Computed values

At the r2SCAN+rVV10 level, a (0 0 1)-oriented surface of Hf1 Lu2 S6 Sn1 [C2/m] shows a valence band maximum below the vacuum level of 5.51 eV.
According to r²SCAN, a (0001)-oriented surface of Ge1 I1 Sb1 Te2 [R-3m] has a valence band maximum below the vacuum level of 5.51 eV.
According to r2SCAN+U, a (1 0 0)-oriented surface of Hg2 O13 Ta2 Ti3 [C2/c] has a valence band maximum below the vacuum level of 7.11 eV.
At the r²SCAN level, a (1 0 0)-oriented surface of Ba4 Sb2 Te1 [I-42d] shows a valence band maximum below the vacuum level of 3.67 eV.